Relaxed structures from a DFT study of P on S's site in Ge4SeS3 (P-1)

They can include metastable forms and reference structures, such as a clean host or a free molecule. Learned potentials proposed many of the starting structures, and made any amorphous part.

A periodic cell (Ge32PS23Se8, charge -1), relaxed in r2SCAN+rVV10:
64
Lattice="2.3529 -11.3034 -0.0003 -11.5463 -0.0593 -0.0006 -3.515 2.8268 -10.6645" pbc="T T T"
Ge -6.843 -7.458 -9.454
Ge -1.08 -7.406 -9.449
Ge -10.288 -4.643 -9.382
Ge -4.51 -4.616 -9.404
Ge -8.014 -1.796 -9.428
Ge -2.263 -1.697 -9.418
Ge -11.524 1.006 -9.356
Ge -5.677 1.031 -9.354
S -9.223 -7.875 -9.078
S -3.436 -7.858 -9.063
S -12.675 -5.038 -9.086
S -6.894 -5.039 -9.09
S -10.391 -2.224 -9.084
S -4.629 -2.185 -9.078
S -8.075 0.614 -9.072
S -13.888 0.63 -8.988
S -9.742 -5.043 -7.017
S -3.974 -5.024 -7.022
S -10.941 0.604 -7.012
S -5.21 0.627 -6.98
Se -6.336 -7.815 -6.943
Se -0.579 -7.719 -6.947
Se -7.522 -2.168 -6.925
Se -1.762 -2.108 -6.934
Ge -9.607 -7.442 -6.71
Ge -3.826 -7.419 -6.686
Ge -7.371 -4.687 -6.715
Ge -1.608 -4.637 -6.696
Ge -10.803 -1.788 -6.713
Ge -5.012 -1.776 -6.704
Ge -8.563 0.968 -6.691
Ge -2.882 1.088 -6.493
Ge -4.046 -9.551 -4.033
Ge -7.666 -6.78 -3.969
Ge -1.866 -6.828 -4.019
Ge -11.094 -3.897 -3.959
Ge -5.316 -3.89 -3.964
Ge -9.982 -9.502 -3.922
Ge -8.866 -1.123 -3.948
Ge -3.163 -1.049 -3.892
P -1.663 -9.228 -3.798
S -7.556 -9.17 -3.68
Se -10.918 -6.401 -3.74
Se -5.151 -6.416 -3.744
S -8.729 -3.519 -3.653
S -2.967 -3.482 -3.66
Se -6.367 -0.779 -3.732
Se -12.193 -0.722 -3.74
S -4.603 -9.198 -1.63
S 1.149 -9.125 -1.563
S -8.058 -6.35 -1.588
S -2.28 -6.328 -1.618
S -5.797 -3.543 -1.587
S -0.046 -3.465 -1.599
S -9.294 -0.682 -1.59
S -3.51 -0.67 -1.541
Ge -1.295 -9.507 -1.437
Ge -6.999 -9.552 -1.342
Ge -4.635 -6.797 -1.257
Ge -8.182 -3.937 -1.295
Ge -2.436 -3.918 -1.323
Ge -11.668 -1.109 -1.253
Ge -10.439 -6.773 -1.241
Ge -5.876 -1.121 -1.232

A periodic cell (Ge32PS23Se8, charge +1), relaxed in r2SCAN+rVV10:
64
Lattice="2.3529 -11.3034 -0.0003 -11.5463 -0.0593 -0.0006 -3.515 2.8268 -10.6645" pbc="T T T"
Ge -1.071 -7.377 -9.462
Ge -6.848 -7.417 -9.406
Ge -10.303 -4.61 -9.383
Ge -8.012 -1.785 -9.409
Ge -2.258 -1.768 -9.432
Ge -11.441 1.03 -9.374
Ge -4.499 -4.658 -9.311
Ge -5.685 1.002 -9.322
S -9.229 -7.858 -9.053
S -3.422 -7.879 -9.071
S -12.7 -5.035 -9.074
S -6.891 -5.004 -9.055
S -10.405 -2.198 -9.076
S -4.63 -2.237 -9.111
S -13.848 0.598 -9.102
S -8.069 0.648 -9.053
S -9.768 -5.028 -7.031
S -3.98 -5.043 -6.967
S -10.941 0.63 -7.019
S -5.129 0.603 -7.015
Se -6.352 -7.784 -6.911
Se -0.517 -7.813 -6.926
Se -7.536 -2.131 -6.904
Se -1.761 -2.112 -6.917
Ge -2.738 0.937 -6.752
Ge -9.541 -7.416 -6.695
Ge -3.865 -7.436 -6.679
Ge -7.408 -4.651 -6.683
Ge -1.605 -4.634 -6.712
Ge -10.778 -1.77 -6.712
Ge -5.019 -1.811 -6.739
Ge -8.564 0.99 -6.68
Ge -1.634 -6.856 -4.599
Ge -3.026 -1.118 -4.053
Ge -7.697 -6.722 -3.967
Ge -5.37 -3.883 -3.988
Ge -11.144 -3.807 -3.963
Ge -8.804 -1.052 -3.951
Ge -10.014 -9.494 -3.904
Ge -4.254 -9.461 -3.867
Se -10.859 -6.337 -3.793
Se -12.074 -0.721 -3.782
S -7.655 -9.125 -3.655
Se -5.167 -6.406 -3.729
S -2.969 -3.52 -3.744
Se -6.262 -0.695 -3.721
S -8.782 -3.448 -3.631
P -1.964 -8.807 -3.2
S -2.254 -7.107 -1.924
S -8.122 -6.301 -1.59
S -5.836 -3.542 -1.609
S -0.16 -3.374 -1.584
S -3.333 -0.952 -1.589
S -9.249 -0.629 -1.583
S -4.81 -9.205 -1.538
S 1.169 -9.097 -1.506
Ge -7.162 -9.535 -1.287
Ge -4.582 -6.852 -1.276
Ge 1.029 -6.659 -1.271
Ge -8.225 -3.895 -1.285
Ge -2.556 -3.421 -1.343
Ge -5.798 -1.155 -1.253
Ge -11.603 -1.035 -1.282
Ge -1.092 -9.727 -1.02

A periodic cell (Ge32PS23Se8, charge +3), relaxed in r2SCAN+rVV10 with forces of up to 0.14 eV/Å left:
64
Lattice="2.3529 -11.3034 -0.0003 -11.5463 -0.0593 -0.0006 -3.515 2.8268 -10.6645" pbc="T T T"
Ge -6.873 -7.393 -9.452
Ge -1.101 -7.446 -9.482
Ge -10.324 -4.668 -9.37
Ge -4.689 -4.624 -9.445
Ge -8.079 -1.802 -9.438
Ge -2.27 -1.831 -9.428
Ge -5.733 0.929 -9.424
Ge -11.41 0.95 -9.351
S -4.675 -2.254 -9.161
S -9.198 -7.909 -9.071
S -3.445 -7.928 -9.137
S -10.463 -2.253 -9.086
S -13.834 0.537 -9.079
S -8.105 0.63 -9.073
S -12.719 -5.124 -9.03
S -6.998 -5.005 -9.036
S -4.069 -5.053 -7.102
S -5.177 0.577 -7.076
Se -6.357 -7.823 -6.984
S -9.806 -5.089 -7.015
S -10.934 0.567 -6.989
Se -0.494 -7.944 -6.905
Se -1.788 -2.202 -6.885
Se -7.597 -2.14 -6.922
Ge -3.894 -7.434 -6.769
Ge -1.763 -4.685 -6.754
Ge -9.493 -7.475 -6.697
Ge -10.779 -1.842 -6.716
Ge -5.091 -1.819 -6.749
Ge -2.809 0.794 -6.74
Ge -8.549 0.942 -6.687
Ge -7.45 -4.65 -6.621
Ge -1.455 -6.803 -4.836
Ge -7.708 -6.734 -4.007
Ge -10.99 -3.772 -4.023
Ge -5.289 -3.797 -3.961
Ge -2.982 -1.107 -3.995
Ge -9.976 -9.56 -3.925
Ge -8.769 -0.977 -3.947
Ge -4.144 -9.261 -3.772
Se -10.839 -6.299 -3.792
Se -5.196 -6.335 -3.752
S -2.879 -3.519 -3.673
S -8.638 -3.406 -3.661
Se -12.059 -0.76 -3.719
Se -6.254 -0.489 -3.671
S -7.637 -9.144 -3.647
P -1.986 -8.373 -2.955
S -2.419 -6.739 -1.664
S -8.1 -6.298 -1.612
S 0.036 -3.504 -1.625
S -5.76 -3.443 -1.598
S -9.234 -0.651 -1.569
S -3.416 -0.647 -1.566
S -4.856 -9.092 -1.523
S 1.214 -9.127 -1.488
Ge -2.287 -4.001 -1.397
Ge -7.183 -9.565 -1.282
Ge -4.843 -6.715 -1.251
Ge -8.156 -3.846 -1.307
Ge -10.45 -6.74 -1.233
Ge -11.568 -1.147 -1.226
Ge -5.802 -1.033 -1.214
Ge -1.024 -9.663 -0.961

A periodic cell (Ge32PS23Se8, atomic moments summing to 0.7 μB), relaxed in r2SCAN+rVV10:
64
Lattice="2.3529 -11.3034 -0.0003 -11.5463 -0.0593 -0.0006 -3.515 2.8268 -10.6645" pbc="T T T"
Ge -6.812 -7.424 -9.449
Ge -1.045 -7.417 -9.426
Ge -10.286 -4.657 -9.373
Ge -4.522 -4.63 -9.394
Ge -8.023 -1.799 -9.435
Ge -2.257 -1.752 -9.421
Ge -11.461 0.996 -9.365
Ge -5.645 1.009 -9.347
S -9.174 -7.882 -9.07
S -3.391 -7.878 -9.056
S -12.667 -5.065 -9.068
S -6.9 -5.027 -9.069
S -10.401 -2.235 -9.083
S -4.632 -2.207 -9.09
S -13.852 0.603 -9.059
S -8.046 0.621 -9.077
Se -6.301 -7.829 -6.971
S -9.742 -5.064 -7.005
S -3.969 -5.042 -7.032
S -10.923 0.596 -7.018
S -5.152 0.611 -6.985
Se -0.534 -7.78 -6.936
Se -7.525 -2.164 -6.933
Se -1.756 -2.125 -6.932
Ge -9.571 -7.456 -6.695
Ge -3.799 -7.431 -6.692
Ge -7.378 -4.683 -6.686
Ge -1.609 -4.653 -6.685
Ge -10.791 -1.8 -6.712
Ge -5.011 -1.802 -6.704
Ge -8.539 0.955 -6.706
Ge -2.78 1 -6.651
Ge -4.078 -9.551 -4.066
Ge -1.912 -6.78 -3.996
Ge -11.104 -3.877 -3.963
Ge -5.339 -3.859 -3.955
Ge -8.861 -1.119 -3.975
Ge -10.014 -9.502 -3.93
Ge -7.726 -6.75 -3.949
Ge -3.148 -1.042 -3.918
P -1.724 -9.167 -3.696
S -7.612 -9.137 -3.658
Se -10.96 -6.383 -3.714
Se -5.208 -6.389 -3.74
S -8.733 -3.512 -3.656
S -2.98 -3.463 -3.653
Se -6.362 -0.767 -3.726
Se -12.191 -0.711 -3.73
S -4.646 -9.177 -1.682
S 1.113 -9.103 -1.559
S -8.107 -6.328 -1.577
S -2.336 -6.318 -1.629
S -5.813 -3.522 -1.577
S -0.053 -3.459 -1.599
S -9.278 -0.674 -1.606
S -3.492 -0.657 -1.546
Ge -1.254 -9.544 -1.387
Ge -7.008 -9.561 -1.333
Ge -4.691 -6.782 -1.273
Ge -8.207 -3.904 -1.291
Ge -2.452 -3.9 -1.315
Ge -10.481 -6.744 -1.228
Ge -11.645 -1.107 -1.242
Ge -5.867 -1.098 -1.229

A periodic cell (Ge32PS23Se8, charge +2, atomic moments summing to 0.7 μB), relaxed in r2SCAN+rVV10:
64
Lattice="2.3529 -11.3034 -0.0003 -11.5463 -0.0593 -0.0006 -3.515 2.8268 -10.6645" pbc="T T T"
Ge -1.068 -7.391 -9.473
Ge -6.828 -7.407 -9.419
Ge -10.315 -4.633 -9.378
Ge -4.566 -4.645 -9.362
Ge -8.027 -1.798 -9.405
Ge -2.261 -1.796 -9.437
Ge -11.402 0.992 -9.361
Ge -5.679 0.977 -9.326
S -9.18 -7.884 -9.061
S -3.409 -7.899 -9.068
S -6.927 -5.007 -9.052
S -10.428 -2.218 -9.079
S -4.654 -2.24 -9.136
S -13.815 0.571 -9.097
S -12.709 -5.069 -9.029
S -8.056 0.64 -9.043
S -9.782 -5.057 -7.025
S -4.032 -5.038 -7.003
S -10.923 0.603 -7.004
S -5.113 0.584 -7.024
Se -0.472 -7.874 -6.936
Se -6.347 -7.792 -6.936
Se -7.554 -2.131 -6.897
Se -1.77 -2.133 -6.899
Ge -5.033 -1.829 -6.753
Ge -2.723 0.877 -6.757
Ge -9.499 -7.438 -6.697
Ge -3.875 -7.419 -6.688
Ge -7.43 -4.649 -6.659
Ge -1.69 -4.644 -6.702
Ge -10.767 -1.807 -6.713
Ge -8.548 0.974 -6.668
Ge -1.54 -6.884 -4.727
Ge -3.016 -1.136 -4.08
Ge -7.704 -6.72 -3.98
Ge -5.357 -3.869 -3.997
Ge -11.137 -3.779 -3.959
Ge -10.004 -9.517 -3.922
Ge -8.807 -1.021 -3.946
Ge -4.207 -9.411 -3.835
Se -10.864 -6.31 -3.798
Se -12.071 -0.734 -3.777
S -7.656 -9.126 -3.651
Se -5.181 -6.391 -3.735
S -2.953 -3.532 -3.721
Se -6.268 -0.632 -3.704
S -8.776 -3.424 -3.637
P -1.979 -8.67 -3.116
S -2.3 -6.992 -1.859
S -8.134 -6.3 -1.603
S -5.839 -3.517 -1.618
S -0.145 -3.373 -1.579
S -3.349 -0.903 -1.601
S -9.251 -0.621 -1.579
S -4.832 -9.169 -1.548
S 1.179 -9.102 -1.507
Ge -7.172 -9.532 -1.29
Ge -4.637 -6.811 -1.268
Ge 1.024 -6.658 -1.268
Ge -8.226 -3.883 -1.295
Ge -2.533 -3.431 -1.323
Ge -11.598 -1.033 -1.275
Ge -5.803 -1.137 -1.24
Ge -1.054 -9.755 -0.998

A periodic cell (Ge32PS23Se8, charge -1), relaxed in r2SCAN+rVV10 with forces of up to 0.10 eV/Å left:
64
Lattice="2.3529 -11.3034 -0.0003 -11.5463 -0.0593 -0.0006 -3.515 2.8268 -10.6645" pbc="T T T"
Ge -1.106 -7.388 -9.485
Ge -8.046 -1.762 -9.451
Ge -6.88 -7.433 -9.428
Ge -10.327 -4.63 -9.434
Ge -2.205 -1.774 -9.368
Ge -11.466 1.037 -9.377
Ge -5.714 1.059 -9.384
Ge -4.494 -4.642 -9.322
P -12.719 -5.034 -9.22
S -9.248 -7.856 -9.062
S -3.487 -7.844 -9.086
S -6.899 -5.014 -9.088
S -10.403 -2.184 -9.101
S -4.577 -2.218 -9.073
S -13.843 0.58 -9.086
S -8.095 0.649 -9.073
Se -0.61 -7.779 -6.976
S -9.774 -5.005 -7.048
S -3.998 -5.014 -6.994
Se -7.518 -2.147 -6.954
S -10.945 0.62 -7.016
S -5.156 0.628 -7.027
Se -6.378 -7.792 -6.932
Se -1.737 -2.129 -6.901
Ge -1.591 -4.668 -6.843
Ge -9.68 -7.383 -6.654
Ge -3.86 -7.422 -6.704
Ge -7.403 -4.672 -6.726
Ge -10.771 -1.787 -6.721
Ge -5.013 -1.766 -6.715
Ge -8.584 0.995 -6.703
Ge -2.785 1.015 -6.721
Ge -4.122 -9.495 -3.965
Ge -1.829 -6.737 -4.006
Ge -11.089 -3.969 -4.016
Ge -5.323 -3.856 -3.973
Ge -8.894 -1.135 -3.952
Ge -3.11 -1.086 -3.963
Ge -9.949 -9.506 -3.944
Ge -7.731 -6.74 -3.916
Se -5.191 -6.378 -3.761
Se -12.153 -0.746 -3.769
Se -6.38 -0.721 -3.751
S -1.745 -9.159 -3.667
S -7.566 -9.146 -3.66
Se -10.913 -6.432 -3.668
S -8.715 -3.53 -3.663
S -2.958 -3.484 -3.668
S -4.622 -9.153 -1.603
S 1.17 -9.226 -1.565
S -2.29 -6.31 -1.629
S -5.801 -3.497 -1.6
S -0.033 -3.498 -1.64
S -9.291 -0.682 -1.591
S -3.505 -0.671 -1.587
S -7.985 -6.326 -1.531
Ge -7.015 -9.563 -1.307
Ge -1.226 -9.548 -1.304
Ge -4.66 -6.721 -1.265
Ge -8.187 -3.919 -1.299
Ge -2.396 -3.908 -1.321
Ge -5.878 -1.085 -1.256
Ge -0.13 -1.08 -1.26
Ge -10.251 -6.934 -0.763

A periodic cell (Ge32PS23Se8, charge +1), relaxed in r2SCAN+rVV10:
64
Lattice="2.3529 -11.3034 -0.0003 -11.5463 -0.0593 -0.0006 -3.515 2.8268 -10.6645" pbc="T T T"
Ge -1.379 -7.326 -10.004
Ge -2.312 -1.721 -9.493
Ge -6.792 -7.45 -9.413
Ge -8.065 -1.848 -9.39
Ge -11.411 1.019 -9.415
Ge -5.723 1.021 -9.403
Ge -4.456 -4.591 -9.334
Ge -10.181 -4.761 -9.243
S -13.858 0.66 -9.226
S -9.181 -7.872 -9.095
S -3.573 -7.867 -9.137
S -6.811 -5.028 -9.055
S -4.676 -2.161 -9.109
S -8.086 0.584 -9.067
S -10.446 -2.32 -9.046
P -12.48 -5.456 -8.581
Se -0.571 -7.255 -7.204
S -10.912 0.596 -7.038
S -5.088 0.64 -7.035
Se -6.339 -7.818 -6.914
S -9.552 -5.082 -6.932
S -4.041 -4.974 -6.948
Se -7.526 -2.177 -6.902
Se -1.864 -1.867 -6.935
Ge -2.742 0.948 -6.902
Ge -9.594 -7.452 -6.733
Ge -3.809 -7.404 -6.729
Ge -7.214 -4.693 -6.66
Ge -10.84 -1.785 -6.712
Ge -5.022 -1.77 -6.727
Ge -8.549 0.954 -6.702
Ge -1.784 -4.429 -6.424
Ge -4.162 -9.522 -3.975
Ge -11.059 -3.914 -3.973
Ge -8.868 -1.166 -3.968
Ge -9.882 -9.571 -3.942
Ge -7.683 -6.809 -3.925
Ge -1.966 -6.697 -3.919
Ge -5.341 -3.874 -3.943
Ge -3.119 -1.057 -3.941
Se -10.974 -6.442 -3.766
S -1.785 -9.106 -3.704
Se -5.181 -6.403 -3.711
Se -12.136 -0.781 -3.73
Se -6.367 -0.745 -3.745
S -7.533 -9.216 -3.619
S -8.69 -3.567 -3.638
S -2.961 -3.454 -3.637
S -4.591 -9.201 -1.597
S -8.109 -6.387 -1.56
S -2.302 -6.315 -1.552
S -5.796 -3.539 -1.571
S -0.014 -3.542 -1.586
S -9.251 -0.736 -1.591
S -3.515 -0.628 -1.589
S 1.094 -9.11 -1.543
Ge -6.967 -9.626 -1.274
Ge -1.35 -9.52 -1.335
Ge -10.5 -6.721 -1.286
Ge -8.175 -3.958 -1.279
Ge -2.41 -3.904 -1.269
Ge -11.618 -1.185 -1.263
Ge -4.694 -6.778 -1.206
Ge -5.884 -1.116 -1.248

A periodic cell (Ge32PS23Se8, charge +3), relaxed in r2SCAN+rVV10:
64
Lattice="2.3529 -11.3034 -0.0003 -11.5463 -0.0593 -0.0006 -3.515 2.8268 -10.6645" pbc="T T T"
Ge -1.533 -7.298 -10.268
Ge -6.798 -7.455 -9.457
Ge -2.376 -1.691 -9.52
Ge -4.515 -4.554 -9.392
Ge -8.093 -1.92 -9.392
Ge -5.757 0.949 -9.446
Ge -11.425 0.967 -9.365
S -3.526 -7.935 -9.213
Ge -10.231 -4.878 -9.222
S -13.877 0.69 -9.171
S -9.149 -7.916 -9.067
S -6.837 -5.028 -9.057
S -4.716 -2.154 -9.11
S -8.111 0.549 -9.101
S -10.463 -2.464 -9.018
P -12.435 -5.772 -8.507
S -5.182 0.687 -7.084
Se -6.287 -7.852 -6.963
Se -0.472 -7.44 -7.006
S -9.539 -5.149 -6.954
S -4.06 -5.002 -7.006
Se -1.838 -2.038 -6.996
S -10.931 0.547 -7.006
Se -7.541 -2.189 -6.902
Ge -2.861 1.173 -6.9
Ge -3.778 -7.419 -6.764
Ge -9.455 -7.519 -6.707
Ge -7.207 -4.698 -6.661
Ge -10.85 -1.856 -6.686
Ge -5.046 -1.731 -6.712
Ge -8.544 0.905 -6.725
Ge -1.865 -4.468 -6.436
Ge -4.17 -9.49 -3.98
Ge -8.826 -1.154 -4.027
Ge -3.084 -1.006 -3.991
Ge -9.81 -9.542 -3.947
Ge -7.683 -6.762 -3.92
Ge -1.936 -6.665 -3.926
Ge -11.045 -3.875 -3.946
Ge -5.359 -3.828 -3.937
Se -6.336 -0.708 -3.751
S -1.789 -9.056 -3.663
Se -10.975 -6.398 -3.68
Se -5.194 -6.358 -3.677
S -8.692 -3.551 -3.651
S -2.954 -3.416 -3.696
Se -12.097 -0.727 -3.653
S -7.49 -9.166 -3.578
S -4.603 -9.19 -1.582
S -8.096 -6.336 -1.551
S -2.347 -6.26 -1.577
S -5.786 -3.523 -1.562
S -9.175 -0.73 -1.591
S -3.508 -0.6 -1.634
S 1.06 -9.02 -1.49
S -0.016 -3.472 -1.528
Ge -6.935 -9.636 -1.251
Ge -1.396 -9.518 -1.301
Ge -8.171 -3.902 -1.274
Ge -2.451 -3.825 -1.319
Ge -4.709 -6.752 -1.196
Ge -10.46 -6.61 -1.216
Ge -11.468 -1.143 -1.243
Ge -5.866 -1.101 -1.241

A periodic cell (Ge32PS23Se8, atomic moments summing to 0.7 μB), relaxed in r2SCAN+rVV10:
64
Lattice="2.3529 -11.3034 -0.0003 -11.5463 -0.0593 -0.0006 -3.515 2.8268 -10.6645" pbc="T T T"
Ge -12.6 -7.465 -9.469
Ge -6.835 -7.443 -9.429
Ge -10.321 -4.593 -9.423
Ge -4.514 -4.619 -9.363
Ge -8.037 -1.771 -9.45
Ge -2.242 -1.756 -9.405
Ge -11.463 1.016 -9.381
Ge -5.681 1.029 -9.382
P -12.678 -5.056 -9.224
S -9.206 -7.866 -9.084
S -3.426 -7.86 -9.106
S -6.881 -5.022 -9.072
S -10.395 -2.201 -9.09
S -4.603 -2.209 -9.067
S -13.851 0.588 -9.087
S -8.078 0.637 -9.087
S -9.741 -5.039 -7.087
Se -0.556 -7.778 -6.976
S -3.952 -5.036 -7.033
Se -7.518 -2.154 -6.963
S -10.933 0.615 -7.017
S -5.152 0.632 -7.017
Se -6.325 -7.801 -6.939
Se -1.741 -2.138 -6.93
Ge -1.567 -4.664 -6.834
Ge -9.609 -7.426 -6.709
Ge -3.801 -7.436 -6.739
Ge -7.379 -4.671 -6.713
Ge -10.788 -1.789 -6.692
Ge -5.015 -1.763 -6.693
Ge -8.562 0.977 -6.709
Ge -2.775 1.005 -6.712
Ge -9.936 -9.509 -3.962
Ge -4.126 -9.491 -3.992
Ge -1.869 -6.719 -3.994
Ge -11.13 -3.949 -3.984
Ge -5.348 -3.845 -3.96
Ge -8.901 -1.117 -3.959
Ge -3.119 -1.078 -3.961
Ge -7.756 -6.745 -3.928
Se -12.156 -0.743 -3.766
S -1.756 -9.13 -3.675
Se -5.233 -6.359 -3.691
S -8.753 -3.519 -3.664
Se -6.381 -0.717 -3.75
S -7.563 -9.139 -3.644
Se -10.978 -6.407 -3.61
S -2.983 -3.477 -3.647
S -4.615 -9.166 -1.613
S 1.161 -9.212 -1.576
S -8.048 -6.311 -1.552
S -2.349 -6.3 -1.615
S -5.837 -3.496 -1.604
S -0.071 -3.48 -1.621
S -9.281 -0.683 -1.592
S -3.503 -0.66 -1.59
Ge -6.999 -9.574 -1.297
Ge -1.228 -9.541 -1.307
Ge -8.231 -3.904 -1.308
Ge -2.438 -3.891 -1.307
Ge -5.879 -1.08 -1.254
Ge -0.127 -1.053 -1.256
Ge -4.688 -6.766 -1.219
Ge -10.28 -6.94 -0.755

A periodic cell (Ge32PS23Se8, charge +2, atomic moments summing to 0.7 μB), relaxed in r2SCAN+rVV10:
64
Lattice="2.3529 -11.3034 -0.0003 -11.5463 -0.0593 -0.0006 -3.515 2.8268 -10.6645" pbc="T T T"
Ge -1.478 -7.298 -10.181
Ge -2.338 -1.708 -9.497
Ge -6.794 -7.449 -9.435
Ge -4.488 -4.551 -9.371
Ge -8.076 -1.897 -9.387
Ge -11.426 0.992 -9.391
Ge -5.761 0.985 -9.431
S -3.554 -7.897 -9.188
Ge -10.195 -4.847 -9.205
S -13.882 0.68 -9.19
S -9.165 -7.893 -9.069
S -6.822 -5.022 -9.051
S -4.695 -2.135 -9.102
S -8.12 0.556 -9.093
S -10.442 -2.415 -9.021
P -12.442 -5.661 -8.509
S -5.165 0.704 -7.065
Se -0.482 -7.388 -7.048
S -4.05 -4.979 -6.989
Se -1.833 -1.998 -6.97
S -10.938 0.557 -7.027
Se -6.301 -7.833 -6.939
S -9.525 -5.133 -6.924
Se -7.523 -2.176 -6.896
Ge -2.841 1.193 -6.913
Ge -3.783 -7.402 -6.769
Ge -9.466 -7.507 -6.696
Ge -7.188 -4.69 -6.653
Ge -10.839 -1.838 -6.692
Ge -5.025 -1.716 -6.712
Ge -8.561 0.925 -6.724
Ge -1.825 -4.454 -6.421
Ge -4.171 -9.511 -3.977
Ge -11.055 -3.897 -3.973
Ge -8.845 -1.154 -4.001
Ge -3.089 -1.027 -3.983
Ge -9.851 -9.569 -3.949
Ge -7.69 -6.781 -3.913
Ge -1.96 -6.68 -3.919
Ge -5.351 -3.853 -3.942
Se -6.347 -0.734 -3.751
S -1.795 -9.08 -3.682
Se -10.98 -6.422 -3.728
Se -5.19 -6.383 -3.697
S -8.692 -3.557 -3.656
S -2.958 -3.434 -3.675
Se -12.106 -0.762 -3.691
S -7.523 -9.191 -3.594
S -4.597 -9.194 -1.59
S -8.118 -6.357 -1.553
S -2.336 -6.287 -1.558
S -5.792 -3.528 -1.574
S -0.009 -3.534 -1.571
S -9.208 -0.741 -1.59
S -3.505 -0.612 -1.621
S 1.078 -9.055 -1.52
Ge -6.954 -9.639 -1.265
Ge -1.373 -9.519 -1.318
Ge -10.5 -6.643 -1.255
Ge -8.175 -3.929 -1.29
Ge -2.429 -3.863 -1.299
Ge -4.714 -6.764 -1.203
Ge -11.54 -1.179 -1.244
Ge -5.867 -1.106 -1.246

A periodic cell (Ge32PS23Se8, charge -1), relaxed in r2SCAN+rVV10 with forces of up to 0.11 eV/Å left:
64
Lattice="2.3529 -11.3034 -0.0003 -11.5463 -0.0593 -0.0006 -3.515 2.8268 -10.6645" pbc="T T T"
Ge -4.642 -4.518 -9.657
Ge -8.03 -1.787 -9.454
Ge -6.845 -7.447 -9.419
Ge -1.092 -7.393 -9.423
Ge -10.316 -4.659 -9.381
Ge -2.254 -1.751 -9.422
Ge -11.464 1.005 -9.369
Ge -5.664 1.042 -9.37
S -9.219 -7.885 -9.082
S -3.444 -7.845 -9.06
S -12.698 -5.049 -9.05
S -6.971 -5.032 -9.099
S -10.401 -2.228 -9.094
S -4.635 -2.132 -9.094
S -13.85 0.611 -9.071
S -8.065 0.632 -9.086
S -4.009 -5.007 -7.081
S -9.753 -5.046 -7.013
S -10.918 0.597 -7.012
S -5.149 0.624 -6.987
Se -6.347 -7.808 -6.928
Se -0.573 -7.768 -6.939
Se -7.517 -2.163 -6.949
Se -1.76 -2.109 -6.928
Ge -9.615 -7.444 -6.709
Ge -3.835 -7.356 -6.684
Ge -7.372 -4.684 -6.715
Ge -1.682 -4.652 -6.679
Ge -10.788 -1.808 -6.723
Ge -5.001 -1.784 -6.705
Ge -8.545 0.975 -6.719
Ge -2.784 1.014 -6.693
Ge -9.946 -9.526 -3.955
Ge -4.168 -9.526 -3.979
Ge -11.073 -3.876 -3.973
Ge -5.265 -3.901 -3.96
Ge -8.86 -1.135 -3.966
Ge -7.686 -6.746 -3.917
Ge -3.111 -1.119 -3.925
Ge -1.957 -6.702 -3.829
Se -10.947 -6.403 -3.795
S -1.797 -9.143 -3.711
Se -5.167 -6.41 -3.693
S -8.691 -3.527 -3.666
Se -6.362 -0.753 -3.741
Se -12.152 -0.744 -3.721
S -7.577 -9.154 -3.642
S -2.915 -3.507 -3.609
S -4.625 -9.214 -1.6
S 1.066 -9.091 -1.605
S -8.107 -6.336 -1.566
S -5.773 -3.532 -1.587
S 0.033 -3.487 -1.595
S -9.259 -0.694 -1.595
S -3.507 -0.638 -1.578
Ge -1.325 -9.493 -1.37
P -2.214 -6.398 -1.444
Ge -7.003 -9.58 -1.292
Ge 1.014 -6.672 -1.311
Ge -8.168 -3.923 -1.299
Ge -4.597 -6.783 -1.172
Ge -2.352 -3.98 -1.235
Ge -11.622 -1.146 -1.239
Ge -5.857 -1.114 -1.24

A periodic cell (Ge32PS23Se8, charge +1), relaxed in r2SCAN+rVV10 with forces of up to 0.12 eV/Å left:
64
Lattice="2.3529 -11.3034 -0.0003 -11.5463 -0.0593 -0.0006 -3.515 2.8268 -10.6645" pbc="T T T"
Ge -1.118 -7.385 -9.507
Ge -6.784 -7.542 -9.381
Ge -10.346 -4.62 -9.363
Ge -8.052 -1.776 -9.402
Ge -2.266 -1.751 -9.432
Ge -5.703 1.018 -9.402
Ge -4.42 -4.636 -9.313
Ge -11.464 0.977 -9.348
S -9.173 -7.899 -9.07
S -3.461 -7.844 -9.113
S -6.853 -5.085 -9.103
S -12.772 -5.021 -9.131
S -10.421 -2.212 -9.071
S -4.639 -2.223 -9.105
S -13.863 0.599 -9.093
S -8.098 0.627 -9.074
Se -0.542 -7.771 -6.993
S -9.776 -5.036 -7.018
S -3.989 -5.029 -6.972
S -10.934 0.6 -6.99
S -5.174 0.631 -7.039
Se -6.31 -7.809 -6.878
Se -7.54 -2.161 -6.93
Se -1.773 -2.111 -6.94
Ge -9.584 -7.448 -6.735
Ge -3.789 -7.446 -6.737
Ge -7.431 -4.665 -6.689
Ge -1.607 -4.629 -6.729
Ge -10.81 -1.8 -6.688
Ge -5.018 -1.766 -6.737
Ge -8.554 0.956 -6.692
Ge -2.797 1.002 -6.727
Ge -1.669 -6.836 -4.274
Ge -4.17 -9.478 -3.953
Ge -11.078 -3.931 -3.957
Ge -8.906 -1.107 -3.959
Ge -3.179 -0.916 -3.971
Ge -9.934 -9.557 -3.949
Ge -5.334 -3.86 -3.936
S -1.753 -9.169 -3.765
Ge -7.763 -6.747 -3.765
Se -12.178 -0.77 -3.754
Se -6.386 -0.731 -3.765
Se -10.691 -6.457 -3.707
S -3.045 -3.29 -3.728
S -7.57 -9.111 -3.622
S -8.746 -3.494 -3.624
Se -4.683 -6.281 -3.441
P -2.771 -6.2 -2.101
S 1.153 -9.183 -1.572
S -0.129 -3.551 -1.625
S -5.816 -3.488 -1.579
S -9.319 -0.706 -1.594
S -3.546 -0.551 -1.588
S -4.595 -9.317 -1.527
Ge -1.284 -9.447 -1.377
S -8.039 -6.331 -1.446
Ge -2.581 -3.807 -1.42
Ge -7.017 -9.619 -1.254
Ge -8.197 -3.867 -1.251
Ge -0.154 -1.127 -1.271
Ge -5.915 -1.05 -1.259
Ge -10.413 -6.832 -1.148
Ge -4.494 -7.061 -0.605
